r2SCAN gives tetragonal Sr₂Ir₃ZnGa₄ [P4̄m2] (remark: metallic, and in good metals electrons carry most of the heat) a K/μ of 3.47, a vl of 3.96 km/s, a transverse acoustic velocity of 1.81 km/s, a mean sound velocity vm of 2.04 km/s, a Debye temperature (ΘD) of 226 K and a minimal lattice thermal conductivity (k_min) of 0.59 W/mK.